r2SCAN-L predicts that CdGa2Te2Se2 in C2 (remark: doubtful: it includes the strain energy of another functional's geometry) has a formation energy of -0.57 eV per atom.
LDA predicts that stannite CuMn2InSe4 (-1.5% (001) biaxial strain) has a calculated smallest direct gap of 0.725 eV.
LDA predicts that In6P3AsSb2 in P3m1, No. 156 (-1.5% uniaxial strain parallel to [1-100]) has an energy relative to the unstrained cell of 1.229 meV/atom and a uniaxial stress, positive in tension of -1.012 GPa.
HSE06 predicts that CsK3H4 in I4/mmm has a calculated band gap of 3.56 eV.